[r2SCAN on r2SCAN+rVV10 geometries] pristine monoclinic HfO2(-111), intact adsorbed CO, surface coverage 0.76 nm⁻²: adsorption-induced vacuum level shift ΔE_vac (relative to the surface without adsorbate) = -0.18 eV